HfCu2Zn10 (space group Fmmm) by DFT (r2SCAN) → ε2^inter(0.5 eV) 78, ε2^inter(0.75 eV) 61, ε2^inter(1 eV) 47, ε2^inter(1.25 eV) 33, ε2^inter(1.5 eV) 24, ε2^inter(2 eV) 18
TbCuS2 (space group P21/c) by DFT (r2SCAN) → Cu-site Vzz 1.29 ×10²¹ V/m², EFG asymmetry (Cu) 0.65, Cu NQCC (absolute value) 6.87 MHz, highest Cu NQR frequency 3.67 MHz
orthorhombic CrIr5Ru2 (space group Fmm2) by DFT (r2SCAN) → largest sphere-integrated spin magnetic moment 2.43 Bohr magnetons
orthorhombic In2PtY (space group Cmcm) by DFT (r2SCAN) → second-order elastic constant C44 55.2 GPa, second-order elastic constant C55 79.6 GPa, second-order elastic constant C66 36.3 GPa
Ba2Ac2S5 (space group Cmce) by r²SCAN + spin-orbit coupling → split-off energy Δso 0.24 eV, VB spin splitting 0.00 meV, α (VB spin splitting) 0.00 eV Å, conduction-band spin splitting 0.00 meV, conduction band spin splitting parameter αc 0.00 eV Å
rhombohedral O24P6TiV3 (space group R3) by r²SCAN+U → energy separation to the next valence band of the same spin 1.04 eV, depth of the opposite-spin valence-band top below the VBM 1.04 eV
delta-Y2S3 (space group P21/m) by DFT (r2SCAN) → average electron effective mass 0.82 m_0
Ba2CuMgNi2F14 (space group P-1) by r²SCAN+U → Mg-site Vzz -0.93 ×10²¹ V/m², EFG asymmetry (Mg) 0.47, Mg NQCC (absolute value) 4.47 MHz, highest Mg NQR frequency 1.29 MHz
orthorhombic S5Sr2TiZn (space group Cmc21) by DFT (r2SCAN) → Zn 3d electron count per atom (filled states) 10, occupied Zn 3d band center relative to the valence band maximum -6.14 eV, Ti 3d electron count per atom (filled states) 2.5, S 3p electron count per atom (filled states) 5.1, occupied S 3p band center relative to the valence band maximum -2.20 eV
Ca2MgCl6 (space group C2/m) by r²SCAN+rVV10 shifted to the HSE06 gap → static index of refraction (electronic only) 1.68, high-frequency dielectric constant 2.83, n(589 nm) 1.70, Δn (long-wavelength limit) 0.040, Δn at 589 nm 0.043, Vd 47
tetragonal AgBa2CuF2Se2 (space group P-4m2) by DFT (r2SCAN) → computed band gap Eg 1.73 eV
tetragonal NSc3Si (space group P4/mbm) by DFT (r2SCAN) → volume-normalized absorption cross section of a small nanosphere in water (400–700 nm) 14 μm²/μm³, volume-normalized absorption cross section of a small nanosphere in water (700–1350 nm) 8.0 μm²/μm³
orthorhombic BaSb3Sr (space group Pnna) by r²SCAN+rVV10 → mean atomic volume 34.7 Å³ per atom
tetragonal GeIn2La (space group P4/mmm) by DFT (r2SCAN) → energy width ΔE of the hyperbolic window 0.00 eV, mean imaginary dielectric constant ε₂ due to interband transitions at wavelengths of 800 to 2500 nm 45
rhombohedral Cl18Cs2MnNb6 (space group R-3) by r²SCAN+U → nearest-neighbour bond length d(Nb–Cl) 2.45 Å, nearest-neighbour bond length d(Mn–Cl) 2.61 Å, nearest-neighbour bond length d(Cs–Cl) 3.57 Å
orthorhombic Ga2In3Sr3 (space group Cmcm) by DFT (r2SCAN) → average Sr Bader charge 1.32 e, average In Bader charge -0.78 e, average Ga Bader charge -0.81 e